Calculations on B2NP [P-6m2] with GFN1-xTB (tight binding) (remark: doubtful: it relaxed to a cell whose proportions differ from the given one's by over 8%) yield a bulk modulus K of 107 GPa.
With MACE-MPA-0 (machine-learned potential), we obtain for orthorhombic ordered Ge0.5Sn0.5Se2 [No. 74] a bulk modulus K of 33 GPa.
Calculations on rhombohedral sodium bismuthate(V) (NaBiO3) [No. 161] with MACE-MPA-0 (machine-learned potential) yield a bulk modulus K of 86 GPa.
With PET-MAD-S 1.6 (machine-learned potential), we obtain for monoclinic ScGa2Y3N6 [No. 8] a bulk modulus K of 133 GPa.